DFT results

Compound & Space group & System & Theory & Remark & Result \\
\hline
alpha-Al2O3 & R-3c & Cl on O's site next to Ga on Al's site & r²SCAN & - & metastable (0/+1) defect level above the top of the valence band 6.00 eV; metastable acceptor ionization energy (-1/0) 5.69 eV \\
hexagonal boron nitride & - & complex of a Mg-for-B substitution and antisite B on the N sublattice & HSE & B_N–Mg_B(-3) has rearranged away from the named sites; B_N–Mg_B(-3) may not be converged & metastable (-3/-2) defect level above the top of the valence band 4.97 eV; metastable (-3/-2) defect level below the bottom of the conduction band 0.58 eV \\